## initially bare Si(111), with adatoms and rest atoms (2×2), after adsorbing 3.9 I per nm², reaction I(g) → I(surface), 1.53 nm² cell
rev-vdW-DF2//r2SCAN+rVV10 results
remark: r2SCAN+rVV10 missed its lab check on metals; a rebuilt layer, which a real surface needn't reach
mean energy change of the reaction on going from zero to this coverage: -2.97 eV

## reaction AlH3(N(CH3)3)* → AlH3* + N(CH3)3* on Al-terminated RuAl(100) precovered with 2.5 Me-amd per nm², 1.61 nm² cell, Me-amd: N,N'-dimethylacetamidinate
optB88-vdW//rev-vdW-DF2 results
remark: the same calculation in rev-vdW-DF2 missed its lab check on clean surfaces' barriers; any barrier to entering the layer is left out; only an estimate, as no saddle converged
transition-state energy referenced to the vapor-phase reactant: -1.24 eV

## F occupying the oxygen site in amorphous 1:2:1 In-Ga-Zn oxide, averaged over sites
DD-PBE0 results
remark: a learned potential made the glass; not checked against measurements; some of its traps are shallow in r2SCAN, and may ionise in a larger cell
(-1/+1) CTL below the CBM: -0.13 eV

## an O vacancy near the interface of Al2O3 on As-terminated In0.5Ga0.5As(001), 1.8 Å into the amorphous Al2O3 from interface 1, the upper As-terminated (001) face of In0.5Ga0.5As against Al2O3, total charge +2, reaction: H in the O vacancy + H on a nearby anion → the vacancy + H2
HISS results
remark: one path at one site in one model; the H2 is bound to the site; not checked against measurements
activation energy of the reverse reaction: 0.38 eV